Simulation summary

| Compound | Symmetry | System | Method | Result |
|---|---|---|---|---|
| SrRu₂Ga₅ | Immm | - | PBEsol | DOS near EF (about ±0.2 eV) 0.494 states/eV per atom |
| Cd3Sn2SeTe4 | Imm2 | - | mTASK | DOS near EF (about ±0.2 eV) 0.161 states/eV per atom |
| Zr₂VN₃ | Immm | +1% uniaxial strain along [100] | PBEsol | DOS near EF (about ±0.2 eV) 0.515 states/eV per atom; spin polarization ratio near the Fermi energy 26.63 %; largest atomic spin magnetic moment 1.134 Bohr magnetons; total energy per atom referenced to zero strain 1.200 meV atom⁻¹; uniaxial stress (tension positive) 3.395 GPa |
| TiPt₂S₂Se₄ | P-3m1 | -1% biaxial strain in the (0001) plane | vdW-DF3-opt2 | DOS near EF (about ±0.2 eV) 0.282 states/eV per atom |
| TaRh₂Al₅ | I4/mmm | - | MS-PBEl | DOS near EF (about ±0.2 eV) 0.167 states/eV per atom |
| Nb₂RuMo | P4/mmm | - | rSCAN | DOS near EF (about ±0.2 eV) 0.419 states/eV per atom; ⟨vF⟩ 4.157 10⁵ m/s |
| ZrNbO₄ | R-3m | +1% uniaxial strain along [0001] | r2SCAN | DOS near EF (about ±0.2 eV) 1.062 states/eV per atom; total energy per atom referenced to zero strain 0.362 meV atom⁻¹; uniaxial stress (tension positive) 1.228 GPa |
| MoPt₇ | P-6m2 | - | HSE06 | DOS near EF (about ±0.2 eV) 0.902 states/eV per atom; Hill-averaged shear modulus GH 68.31 GPa; isotropic Young's modulus in the Voigt–Reuss–Hill (VRH) scheme 189.7 GPa; single-crystal elastic constant C11 411.9 GPa; single-crystal elastic constant C12 216.2 GPa; single-crystal elastic constant C13 228.8 GPa |